DFT results

r2SCAN run on BaMgPdSn2 [P4/nmm] finished: average Bader volume per Ba atom = 27.7 Å3, average Bader volume per Mg atom = 9.0 Å3, average Bader volume per Pd atom = 24.5 Å3, average Bader volume per Sn atom = 36.1 Å3
r2SCAN run on FeMn4Nb5 [P4/mmm] finished: interband contribution to ε_2 at 0.5 eV = 41, interband contribution to ε_2 at 0.75 eV = 26, interband contribution to ε_2 at 1 eV = 25, interband contribution to ε_2 at 1.25 eV = 33, interband contribution to ε_2 at 1.5 eV = 36, interband contribution to ε_2 at 2 eV = 44
r2SCAN run on Mg5Sr2Zn4 [C2/m] finished: V/N = 25.0 A^3/atom
r2SCAN run on GaNi4Pt [Imma] finished: average Bader volume per Ni atom = 10.9 Å3, average Bader volume per Pt atom = 16.4 Å3, average Bader volume per Ga atom = 11.6 Å3